Computed values

RPBE-D3//r²SCAN+rVV10 run on WCl₆ on α-quartz SiO₂(0001) with 9.7 geminal silanols per nm², undissociated, 0.70 molecules/nm² (remark: the same calculation in r2SCAN+rVV10 missed its lab check) finished: binding energy to the surface (negative if bound) = -0.40 eV
RPA+rSE@PBEsol//r²SCAN+rVV10 run on H2S adsorbed on Si(111), with one OH on each top Si atom, coverage 0.87 per nm², intact (remark: not checked against measurements; an idealized termination) finished: binding energy to the surface (negative if bound) = -0.42 eV